DFT results

Calculations on Hf_La–H_i in A-type lanthanum(III) oxide with HSE06 hybrid DFT yield a charge-state transition level (2+/0) referenced to the VBM of 3.36 eV and a charge-state transition level (2+/0) under the CBM of 1.95 eV.
With DD-RSH-CAM, we obtain for the F_Se defect in orthorhombic Ge4Se9 [Pca2_1, no. 29] (4a (0.15, 0.34, 0.48)) a charge-state transition level (+/0) referenced to the VBM of 1.46 eV, a donor ionization energy (+/0) of 1.57 eV, an acceptor ionization energy (0/−) of 1.59 eV and a charge-state transition level (0/−) under the CBM of 1.44 eV.
Calculations on Cu on Ba's site in BaCu2SnS4 [P3121] with r²SCAN with HSE06 band edges yield an acceptor ionization energy (0/−) of 0.07 eV and a charge-state transition level (0/−) under the CBM of 1.53 eV.
With r2SCAN meta-GGA, we obtain for Mg_Zr–Y_Zr in m-zirconium oxide an acceptor ionization energy (0/−) of 0.45 eV and a charge-state transition level (−/3−) referenced to the VBM of 0.80 eV.
Calculations on the Cl_O defect in orthorhombic BiMg2O2(PO4) [Pnma, no. 62] (Wyckoff position 8d at (0.0, 0.5, 0.83)) with HSE06 hybrid DFT yield a charge-state transition level (+/0) referenced to the VBM of 4.23 eV, a donor ionization energy (+/0) of 0.85 eV, an acceptor ionization energy (0/−) of 4.68 eV and a charge-state transition level (0/−) under the CBM of 0.40 eV.
Calculations on the P_Si defect in tetragonal Ba13Sn8Si6As22 [I-42m, no. 121] (4d site at (0, 0.5, 0.25)) with HSE06 hybrid DFT (remark: further charges may be stable) yield a charge-state transition level (+/−) referenced to the VBM of 1.10 eV and a charge-state transition level (+/−) under the CBM of 0.08 eV.
With r²SCAN with HSE06 band edges, we obtain for the O_P defect in monoclinic Mg2Si2AsP3 [C2, no. 5] (2b site (0, 0.72, 0.5)) a charge-state transition level (+/0) referenced to the VBM of 1.12 eV, a donor ionization energy (+/0) of 0.81 eV, an acceptor ionization energy (0/−) of 1.45 eV and a charge-state transition level (0/−) under the CBM of 0.48 eV.
Calculations on the Li_Sr defect in tetragonal ordered Ba0.8Sr0.2O [I4/m, no. 87] with DD-RSH-CAM yield a charge-state transition level (+/−) referenced to the VBM of 1.59 eV and a charge-state transition level (+/−) under the CBM of 3.21 eV.
With DD-RSH-CAM, we obtain for the Mo_As defect in trigonal aluminium arsenate [P3_121, no. 152] a charge-state transition level (+/0) referenced to the VBM of 5.63 eV, a donor ionization energy (+/0) of 3.65 eV, an acceptor ionization energy (0/−) of 8.44 eV and a charge-state transition level (0/−) under the CBM of 0.84 eV.
Calculations on the Br_S defect in orthorhombic CsCuS4 [P2_12_12_1, no. 19] (4a (0.18, 0.9, 0.1)) with HSE06 hybrid DFT yield a charge-state transition level (+/0) referenced to the VBM of 0.58 eV, a donor ionization energy (+/0) of 2.26 eV, an acceptor ionization energy (0/−) of 1.20 eV and a charge-state transition level (0/−) under the CBM of 1.65 eV.
With r²SCAN with HSE06 band edges, we obtain for Hf on Zn's site in ZnInGaO4 [R3m] (remark: further charges may be stable) a charge-state transition level (2+/+) referenced to the VBM of 2.90 eV, a charge-state transition level (2+/+) under the CBM of 0.11 eV and a donor ionization energy (+/0) of 0.03 eV.
With HSE06 hybrid DFT, we obtain for the O_i defect in monoclinic Ca2Ge3O8 [C2/m, no. 12] a charge-state transition level (2+/+) referenced to the VBM of 0.82 eV, a charge-state transition level (2+/+) under the CBM of 4.24 eV, a charge-state transition level (+/0) referenced to the VBM of 1.35 eV, a donor ionization energy (+/0) of 3.71 eV, a charge-state transition level (0/2−) referenced to the VBM of 3.57 eV and a charge-state transition level (0/2−) under the CBM of 1.48 eV.